Computed values

Q: What does TASK on r2SCAN geometries give for InGaZnO4 (R3m) with Ta on 6.25% of the Ga sites (7.7×10²⁰ cm⁻³) (crystal with Ga and Zn in separate layers, periodic array of neutral dopants, at the undoped r2SCAN lattice, no spin-orbit coupling) (remark: not checked against measurements)?
A: The mean energy of the third-lowest Ta d level in the conduction band (above the valence band edge) is 5.02 eV, the bottom of the third-lowest Ta d level in the conduction band (above the valence band edge) is 4.96 eV, the top of the third-lowest Ta d level in the conduction band (above the valence band edge) is 5.11 eV, the filling of the third-lowest Ta d level in the conduction band is 0.0 % and the share on Ta of the third-lowest Ta d level in the conduction band is 56 %.

Task: estimate the DFT-r2SCAN result for Ta-doped SnO₂ (P42/mnm, 6.25% of Sn sites substituted, 1.7×10²¹ cm⁻³) (neutral dopants arranged periodically, fixed undoped r2SCAN cell, without spin-orbit interaction) (remark: not checked against measurements).
Answer: mean energy of the third-lowest Ta d level in the conduction band (above the valence band edge) 4.56 eV, bottom of the third-lowest Ta d level in the conduction band (above the valence band edge) 4.10 eV, top of the third-lowest Ta d level in the conduction band (above the valence band edge) 4.79 eV, filling of the third-lowest Ta d level in the conduction band 0.0 % and share on Ta of the third-lowest Ta d level in the conduction band 63 %